Calculated properties

[DFT (PBEsol)] diffusion of Re along the (10-12)[1-210] symmetric tilt GB in hcp Ru (remark: the same calculation in r2SCAN missed its lab check): ΔE_sub of Re relative to the most stable Re state there = 0.00 eV, substitutional rhenium–ruthenium vacancy pair energy relative to the most stable rhenium state there = 1.70 eV